Sr$_{2}$ZnAl$_{4}$Si$_{3}$ (P$\bar{4}$m2) by r²SCAN -> ε$_{2}$ at 0.5 eV excluding the intraband (Drude) term 24, ε$_{2}$ at 0.75 eV excluding the intraband (Drude) term 30, ε$_{2}$ at 1 eV excluding the intraband (Drude) term 28, ε$_{2}$ at 1.25 eV excluding the intraband (Drude) term 21, ε$_{2}$ at 1.5 eV excluding the intraband (Drude) term 18, ε$_{2}$ at 2 eV excluding the intraband (Drude) term 23
Eu8(CN)(CN2)3I9 (P3m1) by r2SCAN+rVV10 -> n(Eu 5d) per atom summed over filled states 1.0, VBM-referenced center of mass of the occupied Eu 5d partial DOS -4.99 eV, n(Eu 4f) per atom summed over filled states 7.0, VBM-referenced center of mass of the occupied Eu 4f partial DOS -0.30 eV, n(C 2p) per atom summed over filled states 2.0, VBM-referenced center of mass of the occupied C 2p partial DOS -7.33 eV